PbTi2O6 (space group C2/m) was studied in G₀W₀@r2SCAN, with spin-orbit coupling where it matters, averaged at 300 K, over all directions, where its G0W0 avg. electron mass m* equals 0.70 m₀.

RbSnS3 (space group P-1) (start: r²SCAN, carriers: electrons) was studied in G₀W₀@r2SCAN, with spin-orbit coupling where it matters, averaged at 300 K, over all directions, where its G0W0 avg. electron mass m* equals 0.74 m₀.

Within G₀W₀@r2SCAN, with spin-orbit coupling where it matters, averaged at 300 K, over all directions, CaSnN2 (space group Pna2_1) is found to have a G0W0 avg. electron mass m* of 0.258 m₀.

Ag4SiO4 (space group P42/n) was studied in G₀W₀@r2SCAN, with spin-orbit coupling where it matters, averaged at 300 K, over all directions, where its G0W0 avg. electron mass m* equals 0.802 m₀.